{"formula": "B4Fe3Ni", "sg": "Pm, monoclinic", "xc": "SevenNet-0 (machine-learned potential)", "Hill-averaged shear modulus GH [GPa]": 82.99, "Young's modulus (Voigt–Reuss–Hill average) [GPa]": 224.3, "Poisson's ratio from the Hill-averaged bulk and shear moduli": 0.351}
{"formula": "NaNbSeS", "sg": "P-6m2", "xc": "PET-MAD-S 1.6 (machine-learned potential)", "Hill-averaged shear modulus GH [GPa]": 45.70, "Young's modulus (Voigt–Reuss–Hill average) [GPa]": 113.0, "C11 [GPa]": 149.9, "C12 [GPa]": 51.26, "C13 [GPa]": 31.13, "C33 [GPa]": 122.7}